crystal; symmetry; case; functional; remark; surface energy γ [J/m^2]; lab value
Al4C2SeS; I-4; (110) surface; r2SCAN; -; 1.53; -
Tb3InC; Pm-3m; (110) surface; r2SCAN; -; 1.33; -
Sr2Pd2Sb (strontium palladium antimonide); No. 15; (11-2) surface plane; r2SCAN; -; 0.73; -
La11Ga20SbO48(100) surface; No. 22; -; r2SCAN; may be polar; 1.61; -
Bi12MnIn3O28; P1; (301) surface; r2SCAN; -; 0.63; -
Zr-Cu compound Zr2Cu; No. 12; (111) surface plane; r2SCAN; -; 1.72; -
AlSiTe3(0001) surface; No. 162; -; r2SCAN+rVV10; -; 0.14; -
ZnIn16Ge7Te32(112) surface; No. 82; -; r2SCAN; may be polar; 0.26; -
Ni7Ge4 (nickel germanide); No. 63; (130) surface plane, without spin polarization; r2SCAN; -; 1.40; -
Zr5In3Si; P63/mcm; (10-10) surface; r2SCAN+rVV10; -; 1.67; -
Ag3BiSe4 (silver bismuth selenide); No. 12; (11-1) surface plane; r2SCAN+rVV10; perhaps lowered by a distortion; 0.53; -
Hf4ZnN2; Cmcm; (023) surface; r2SCAN; -; 2.14; -
Zr6N5 (zirconium nitride); No. 12; (131) surface plane; r2SCAN; -; 1.56; -
Zr2GeN; P63/mmc; (10-11) surface; PBEsol; -; 1.70; -
Heusler Ni2NbGa(331) surface; No. 225; without spin polarization; PBEsol; -; 2.13; -
Ca2LaSnN; P4/mmm; (001) surface; r2SCAN; -; 0.95; -
Cu2SiTe3(100) surface; No. 9; -; r2SCAN+rVV10; may be polar; 0.52; -
GeSi2Se6(100) surface; No. 72; -; r2SCAN+rVV10; -; 0.13; -
HfZr5Si4 (hafnium zirconium silicide); No. 83; (111) surface plane; r2SCAN; -; 2.10; -
Y-Sc-Mg compound YSc2Mg2; No. 63; (061) surface plane; r2SCAN; -; 1.09; -
β-Ta(211) surface; No. 136; -; r2SCAN; -; 2.89; Ta (Im-3m): mean surface energy 2.5 J/m² (at the melting point)
La4Ir; Pbcm; (103) surface; PBEsol; -; 0.83; -
Zr-Ni-Ir compound ZrNiIr; No. 74; (031) surface plane, without spin polarization; r2SCAN; -; 2.29; -
MnFe4Ga; P3m1; (11-21) surface; r2SCAN; -; 2.09; -
CuIn5Se4S4(001) surface; No. 111; -; r2SCAN; -; 0.22; -
ZrNiAu; Pnma; (210) surface, no spin; r2SCAN; -; 1.55; -
Ba3NiO4; R-3c; (11-20) surface; r2SCAN+rVV10; -; 0.93; -
Ba-Ni-Zn compound Ba4Ni2Zn; No. 164; (0001) surface plane, without spin polarization; PBEsol; -; 0.27; -
GdCo3B2 (gadolinium cobalt boride); No. 191; (11-22) surface plane; r2SCAN; -; 2.36; -
BaCu4As2 (barium copper arsenide); No. 166; (10-17) surface plane; r2SCAN; -; 0.75; -
Li5YS4 (lithium yttrium sulfide); No. 71; (011) surface plane; r2SCAN; -; 0.34; -
W-Cr compound W3Cr5; No. 38; (113) surface plane, without spin polarization; PBEsol; -; 3.59; -